Simulation summary

* RbPt₂Se₃ in R3̄m, #166: DFT-r2SCAN incompressibility 30 GPa
* KBaAg2Te4 in I4mm: r²SCAN+rVV10, for the best-conducting or the mean polarisation lowest plasmon energy ħω_p (highest-conductivity or averaged polarization) 2.11 eV